## MgO [Fm-3m, No. 225], hydrogen at an interstitial site paired with hydrogen at an interstitial site, charge -1, spin 1/2, about D2h symmetry, nucleus: Mg with 2 H at 1.76 Å and 4 O at 2.03 to 2.14 Å, 1.76 Å from the atom with the most spin, mean of 2 alike
PBEsol on HSE06 geometries results
remark: this charge is never the stable one; the isotropic part lacks core polarization
isotropic ²⁵Mg hyperfine coupling a: 4.53 MHz
axial ²⁵Mg hyperfine coupling b (A∥ = a + 2b): -0.55 MHz

## alpha-quartz SiO2 [P3_221, No. 154], boron substituting for silicon paired with magnesium substituting for silicon, charge -2, spin 1/2, about C1 symmetry, nucleus: Mg with 4 O at 1.87 to 2.00 Å, part of the defect, 2.0 Å from the atom with the most spin
PBEsol on HSE06 geometries results
remark: the isotropic part lacks core polarization
isotropic ²⁵Mg hyperfine coupling a: 2.85 MHz
axial ²⁵Mg hyperfine coupling b (A∥ = a + 2b): -0.25 MHz